Simulation summary

The (010) surface of W3GeSi5 (space group Fmm2) (20.7 Å film) was studied in PBE, where its surface energy γ equals 2.31 J/m^2.
Within PBE, a neutral Si vacancy (site 3 of 4) in SnGe7Si4 (space group P3m1) (48-atom cell, from the pure elements) is found to have a defect formation energy of 1.79 eV.
Within HSE06, a lithium aluminate(001) slab (space group P41212) (4.7 Å thick film) is found to have an E_vac − E_VBM of 7.18 eV.
Fe8PbSbAs2 (space group I4mm) was studied in PBEsol, where its density ρ equals 8.991 g/cc, its mean distance to the closest neighbouring atom equals 2.451 angstrom, its a-axis lattice constant equals 5.386 angstrom, its c-axis length equals 11.79 angstrom, its Sb–neighbour distance averaged over the 9 closest atoms equals 2.657 angstrom and its Pb–neighbour distance averaged over the 9 closest atoms equals 2.691 angstrom.
Within r2SCAN, sodium tin nitride (NaSnN) (space group P63mc) is found to have a computed max. energy gap near EF of 1.499 eV and a computed E_LUMO − E_HOMO of 1.499 eV.
sodium chromate (space group Cmcm) was studied in PBEsol (remark: doubtful), where its computed max. energy gap near EF equals 2.831 eV and its computed E_LUMO − E_HOMO equals 2.831 eV.
Sn2Pb2Si4C5Ge3 (space group Pm) was studied in MACE-MPA-0 (machine-learned potential), where its K0 equals 80 GPa.
Within r2SCAN, In3GaAlPAs4 (space group Cm) is found to have a conduction-band effective mass of 0.06 m_e.
Al substituting for Ge in a sheet of SnGeSSe3 (25% Al) was studied in HSE06 (remark: doubtful), where its E_vac − E_VBM equals 6.33 eV.
AuGa (space group Pnma) was studied in RPBE (remark: doubtful: it includes the strain energy of another functional's geometry), where its formation energy from the elements equals -0.24 eV per atom.
Within optB88-vdW, TiF2Cl2 (space group Cmmm) is found to have a V/N of 22.8 Å³ per atom.
Within PET-OMat-S+D3(BJ) (machine-learned potential), magnesium zinc selenide (MgZnSe2) (space group P3m1) is found to have a V/N of 24.3 Å³ per atom.
Cadmium-site aluminum (site 4 of 4) in magnesium cadmium zinc telluride (MgCd4ZnTe6) (space group Cm) (1 out of 12) was studied in MACE-MPA-0 (machine-learned potential), where its ΔE_sub equals 0.52 eV.
a lithium antimonide(111) slab (space group Pm-3m) (9.5 Å thick film) was studied in LDA, where its electronic density of states near the Fermi level (within about 0.2 eV) equals 0.421 states/eV per atom.
Within PBEsol, the (100) surface of TiSi (space group Cmmm) (5.4 Å film) is found to have a mean distance to the closest neighbouring atom of 2.632 angstrom, a separation of the film's two opposite outermost atomic planes of 3.667 angstrom and a smallest interatomic separation of 2.628 angstrom.
Within MACE-MPA-0 (machine-learned potential), AlIn2NP2 (space group Pm) is found to have a polycrystalline longitudinal sound velocity of 5.122 km s⁻¹, a transverse acoustic velocity vT in polycrystalline form of 2.602 km s⁻¹ and a θD from the mean sound velocity of 319.9 K.
Within PBE, the W-Mo compound W5Mo (space group Cmmm) is found to have an electronic density of states near the Fermi level (within about 0.2 eV) of 0.500 states/eV per atom.
CaMg3F8 (space group Pm-3m) was studied in LDA (remark: doubtful: the cell and its end members may not have kept one structure), where its mixing energy relative to CaF2 and MgF2 in the Fm-3m structure equals 33.12 meV per atom.
Within revPBE, a sheet of MoWS2Se2 (remark: doubtful: it includes the strain energy of another functional's geometry) is found to have a mixing enthalpy ΔH_mix with respect to WSSe and MoSSe in the same 2D structure of -2.171 meV per atom.
Within r2SCAN, a neutral germanium-on-titanium antisite (site 1 of 3) in Ti2GeSi3 (space group C222) (supercell of 24 atoms) is found to have an electronic density of states near the Fermi level (within about 0.4 eV) of 0.362 states/eV per atom.
a WMoGe2Si2(110) slab (space group P4mm) (7.0 Å thick film) was studied in PBE, where its mean distance to the closest neighbouring atom equals 2.562 angstrom, its separation of the film's two opposite outermost atomic planes equals 5.093 angstrom and its smallest interatomic separation equals 2.502 angstrom.
Sb substituting for Ge (next to 4 Ge) in Si5Ge4Sn (space group Imm2) (1 in 20) was studied in PET-OMAD-S (machine-learned potential), where its ΔE_sub equals 0.68 eV.
the Ag-In compound Ag3In2 (space group R-3m) was studied in r2SCAN, where its electronic density of states near the Fermi level (within about 0.4 eV) equals 0.263 states/eV per atom.
Within PBEsol, a (100) slab of lead tin selenide (PbSn4Se5) (space group I4/mmm) (8.5 Å thick film) is found to have a mean distance to the closest neighbouring atom of 2.788 angstrom, a separation of the film's two opposite outermost atomic planes of 6.478 angstrom and a smallest interatomic separation of 2.773 angstrom.
A (001) slab of Sr-Ag-Hg compound SrAg2Hg (space group Cmcm) (7.5 Å thick film) was studied in PBE, where its E_vac − EF equals 3.61 eV.
Within MACE-MPA-0 (machine-learned potential), a neutral N vacancy in NbN (space group I41md) (36-atom cell, N-rich) is found to have a defect formation energy of 3.06 eV.
Within PBEsol, Ti substituting for Ta in K3TaO8 (space group I-42m) (1 in 4) is found to have a net magnetic moment of the simulation cell (spin only) of 1 μ_B and a maximum atom-resolved spin moment of 0.103 μ_B.
a BaClBr(100) slab (space group P4/nmm) (12.3 Å thick film) was studied in PBE, where its mean distance to the closest neighbouring atom equals 3.109 angstrom, its separation of the film's two opposite outermost atomic planes equals 12.15 angstrom and its smallest interatomic separation equals 2.948 angstrom.
Indium-site mercury (4-fold site) in Pt-In compound Pt3In7 (space group Im-3m) (3.57% Hg doping) was studied in PBEsol, where its a-axis lattice constant equals 9.447 angstrom, its average distance from the dopant site to its 4 nearest neighbors equals 2.826 angstrom and its change in cell volume per atom equals -0.088 %.
A (110) slab of barium sulfide (Ba2S3) (space group I41md) (4.2 Å thick film) was studied in SevenNet-l3i5 (machine-learned potential), where its surface energy γ equals 0.24 J/m^2.
Within r2SCAN, an aluminum monoxycarbide(100) slab (space group Ima2) (7.9 Å thick film) is found to have a computed direct band gap of 0.728 eV.
Within PET-OMAD-S (machine-learned potential), the (11-20) surface of ScGaN2 (space group P3m1) (5.1 Å film) is found to have a surface energy γ of 1.52 J/m^2.